Simulation summary

Within SevenNet-0 (machine-learned potential), CoNi7B4 (space group Amm2) (+2% uniaxial strain along [001], other dimensions held) is found to have an energy relative to the unstrained cell of 4.096 meV/atom and a uniaxial stress, positive in tension of 7.274 GPa.
Within PET-OMat-S (machine-learned potential), trigonal Pb3Zn5S8 (space group P3m1, No. 156) (remark: without LO-TO splitting) is found to have a highest zone-center phonon of 307 cm-1.
triclinic Pt8SeS7 (space group P1, No. 1) (+0.8% uniaxial strain along [010]) was studied in GFN1-xTB (tight binding), where its energy relative to the unstrained cell equals 0.113 meV/atom and its uniaxial stress, positive in tension equals 0.284 GPa.
tetragonal Ru4ZnGa5 (space group P4/mmm, No. 123) was studied in PBEsol+DMFT, where its largest lasting moment of a d shell in the paramagnet equals 0.140 μB, its largest instantaneous moment of a d shell equals 1.455 μB and its mass enhancement of the quasiparticles equals 1.188.
Within DFT-r2SCAN, Ti5Ir (space group C2/m) is found to have a density of states within about 0.2 eV of the Fermi level of 1.342 states/eV per atom, a shear modulus (Hill average) of 65.73 GPa, a Young's modulus (Hill average) of 170.8 GPa, a Poisson's ratio (Hill average) of 0.299, a longitudinal speed of sound in a polycrystal of 5.576 km/s and a transverse speed of sound in a polycrystal of 2.986 km/s.
cubic Cu3CaTe4 (space group P-43m, No. 215) was studied in SevenNet-l3i5 (machine-learned potential) (remark: without LO-TO splitting), where its highest zone-center phonon equals 242 cm-1.
Within SevenNet-l3i5+D3(BJ) (machine-learned potential), rhombohedral Zn2In2S5 (space group R3m, No. 160) (-1.5% biaxial strain in the (11-20) plane) is found to have an energy relative to the unstrained cell of 2.701 meV/atom and a mean in-plane stress, positive in tension of -1.311 GPa.
tetragonal In4GaP5 (space group I-4, No. 82) was studied in r2SCAN+SOC, where its formation energy equals -0.40 eV/atom.
Within DFT-r2SCAN, triclinic Y4V3GaO12 (space group P-1, No. 2) (on the lattice of Y4Al3GaO12) is found to have a mean distance to the nearest neighbour of 1.990 Å and a mean distance from the V site to its 6 nearest neighbours of 1.962 Å.
C24H12B2N4S4 (space group P-1) (at 2 GPa) was studied in r2SCAN+D3(BJ) (remark: without LO-TO splitting), where its highest zone-center phonon equals 3238 cm-1.
monoclinic Y4Ni4Ga (space group C2/m, No. 12) was studied in r2SCAN+rVV10, where its formation energy equals -0.47 eV/atom.
Within DFT-PBEsol, HfV2In (space group P4/mmm) (remark: not the ground state; doubtful) is found to have a bulk modulus of 141 GPa.
Within DFT-r2SCAN, monoclinic Tl2CdTe2 (space group P2_1/m, No. 11) is found to have a formation energy of -0.33 eV/atom.
Within HSE06+D3, monoclinic ZrTiSe2S2 (space group P2/m, No. 10) (+0.75% biaxial strain in the (100) plane) is found to have a lattice constant a of 6.087 Å, a lattice constant b of 3.626 Å, a lattice constant c of 6.267 Å, a density of 4.338 g/cm³, a mean distance to the nearest neighbour of 2.497 Å and a shortest distance from Se to its first shell of neighbours of 2.564 Å.
BaPtP6 (space group C2/m) was studied in MS2 (remark: doubtful: it includes the strain energy of another functional's geometry), where its formation energy equals -0.47 eV/atom.
Within DFT-r2SCAN, HfTi5Ga4 (space group P4/m) is found to have a density of 6.924 g/cm³, a mean distance to the nearest neighbour of 2.609 Å, a lattice constant a of 7.135 Å, a lattice constant c of 3.282 Å and a mean distance from the Ga site to its 9 nearest neighbours of 2.695 Å.